DFT results

| Crystal | Symmetry | System | Method | Remark | Substitution energy E$_{sub}$ [eV] |
|---|---|---|---|---|---|
| Sn2GeSi3N8 | C2/m | Sb substituting for Si (6-fold site), 1 in 6 | HSE06 | doubtful: it includes the strain energy of another functional's geometry | 4.88 |
| AlGa$_5$PSb$_5$ | P1 | Sn$_{Sb}$ center (site 5 of 5), on 1 of 10 sublattice sites | r2SCAN+SOC | doubtful: it includes the strain energy of another functional's geometry | 1.03 |
| Si$_4$TaW | C2/m | Ge$_{Si}$ center (next to 5 Si, 4 Ta and 1 W), on 1 of 24 sublattice sites | PET-OMAD-S (machine-learned potential) | - | 0.56 |
| AgCsS$_3$Te | P2$_1$/c | Sb$_{S}$ center (site 3 of 3), on 1 of 12 sublattice sites | r2SCAN | - | 1.95 |
| Sc2Zr2BiAs | I4mm | Pb substituting for Bi, 1 in 5 | SOGGA | doubtful: it includes the strain energy of another functional's geometry | 0.52 |
| Al$_4$Cu$_3$La$_2$Pt | C222 | Sn$_{Al}$ center (site 2 of 3), on 1 of 12 sublattice sites | HSE06 | - | -0.33 |
| C$_2$SiTa | Cm | Ga$_{Si}$ center (site 1 of 2), on 1 of 12 sublattice sites | PBEsol | - | 0.82 |
| BeTe$_4$Zn$_3$ | P$\bar{4}$m2 | Sb$_{Te}$ center (next to 2 Be and 2 Zn), on 1 of 16 sublattice sites | r2SCAN | - | 1.67 |
| Ni$_2$O$_4$Si | Fd$\bar{3}$m | Pt$_{Ni}$ center, on 1 of 8 sublattice sites | BEEF-vdW | doubtful: it includes the strain energy of another functional's geometry | 3.32 |
| GeLaNPd | P4/nmm | O$_{N}$ center, on 1 of 8 sublattice sites | r2SCAN+rVV10 | - | -2.36 |
| BiF$_6$Na | R$\bar{3}$ | Mg$_{Na}$ center, on 1 of 4 sublattice sites | r2SCAN+D3(BJ) | - | -2.55 |
| HgSeTe$_2$Zn$_2$ | P3m1 | As$_{Se}$ center (next to 4 Zn), on 1 of 6 sublattice sites | PET-OMat-S+D3(BJ) (machine-learned potential) | - | 1.43 |
| La2Pt3SnSi4 | C222 | Ga substituting for Si (site 2 of 3), 1 in 12 | r2SCAN | - | 0.17 |
| Ni$_2$PdSc$_4$Zn | R$\bar{3}$m | Mn$_{Sc}$ center (next to 4 Ni, 1 Pd and 3 Zn), on 1 of 16 sublattice sites | PET-OMat-S (machine-learned potential) | - | 1.15 |
| In2GaAl4P7 | Imm2 | Pb substituting for In, 1 in 4 | r2SCAN+rVV10 | - | 1.90 |
| GaS | R$\bar{3}$m | I$_{S}$ center, on 1 of 14 sublattice sites | LDA | doubtful: it includes the strain energy of another functional's geometry | 1.89 |
| Hf$_6$In$_2$S | Fm$\bar{3}$m | Sn$_{In}$ center, on 1 of 8 sublattice sites | PET-OMAD-S+D3(BJ) (machine-learned potential) | - | -0.51 |
| Al$_3$Ga$_3$Nb$_2$ | P$\bar{4}$m2 | W$_{Nb}$ center, on 1 of 8 sublattice sites | BEEF-vdW | doubtful | 1.43 |
| M-O$_4$TaY | C2/c | substitutional vanadium on the tantalum site, on 1 of 4 sublattice sites | HSE06 | doubtful: two programs disagree under PBEsol | 2.02 |
| tetradymite-type Sb2SeTe2 | R-3m | Ag substituting for Sb, 1 in 14 | r2SCAN+rVV10 | doubtful: it includes the strain energy of another functional's geometry | 0.79 |
| La$_2$LiO$_6$Ru | C2/m | Co$_{Ru}$ center, on 1 of 4 sublattice sites | HSE06 | not the ground state; doubtful: it includes the strain energy of another functional's geometry | 2.01 |
| Al$_5$Cu | P4/mmm | Ga$_{Al}$ center (site 1 of 3), on 1 of 20 sublattice sites | HSE06 | doubtful: it includes the strain energy of another functional's geometry | 0.09 |
| Mg$_3$Nb$_6$O$_{11}$ | P$\bar{3}$m1 | As$_{O}$ center (next to 1 Mg and 3 Nb), on 1 of 22 sublattice sites | HSE06 | - | 6.24 |
| Cd$_3$HgS$_4$ | P$\bar{4}$3m | Zn$_{Hg}$ center, on 1 of 4 sublattice sites | LDA | doubtful | -0.99 |
| Al$_2$AsIn$_2$P$_3$ | Fmm2 | Ge$_{As}$ center, on 1 of 4 sublattice sites | r2SCAN+rVV10 | doubtful: it includes the strain energy of another functional's geometry | 1.98 |
| MoNbRhTa | F$\bar{4}$3m | Ir$_{Rh}$ center, on 1 of 8 sublattice sites | PBEsol | - | -0.30 |
| C$_5$Hf$_2$Nb$_2$Ti | R3m | Ag$_{Ti}$ center, on 1 of 4 sublattice sites | PET-MAD-S 1.6 (machine-learned potential) | - | 7.67 |
| D024 Pt$_3$Ti | P6$_3$/mmc | Si$_{Pt}$ center (site 2 of 2), on 1 of 24 sublattice sites | r2SCAN | - | 0.70 |
| CdCu$_2$S$_3$SeSn | Cm | Bi$_{Sn}$ center, on 1 of 4 sublattice sites | r2SCAN | - | 1.23 |
| AuLa$_2$Ni$_4$Sb$_3$ | P$\bar{4}$m2 | Hg$_{Au}$ center, on 1 of 4 sublattice sites | PET-OMAD-S (machine-learned potential) | - | 0.21 |
| haradaite (O$_7$Si$_2$SrV) | - | N$_{O}$ center (site 4 of 4), on 1 of 28 sublattice sites | PBEsol | - | 3.20 |
| InGa3Sb4 | Pm | Si substituting for Ga (site 2 of 3), 1 in 12 | PBEsol | doubtful | 1.07 |